crystal & system & theory & remark & ε(+1/0) − E$_{VBM}$ (monolayer WSe$_2$) [eV] & ε(0/-1) − E$_{VBM}$ (monolayer WSe$_2$) [eV] \\
\hline
near-interface V_W in a-HfO$_2$/1L WSe$_2$ & 3.2 Å into the monolayer WSe2 from interface 1, at a site bonded to 6 Se & HISS & one site in one model; a metastable level in HSE06; the carrier is trapped on other atoms nearby; the defect moves or rebonds away from this site; the same calculation in HSE06 missed its lab check & 0.79 & 0.55 \\